Computed values

MoF<sub>5</sub> (C2/m) by PBE0 (remark: it relaxed far from the starting structure) => net spin moment 0.00 μB per atom
RbCoF<sub>3</sub> (Pm-3m) by PBE0 (remark: in its own antiferromagnetic order) => net spin moment 0.00 μB per atom
schreibersite (Fe<sub>3</sub>P) by LAK => net spin moment 2.12 μB per atom [experimental value: saturation moment per atom 1.38 μB]
brunogeierite (Fe<sub>2</sub>GeO<sub>4</sub>) by DFT-PBE (remark: in its own antiferromagnetic order) => net spin moment 0.00 μB per atom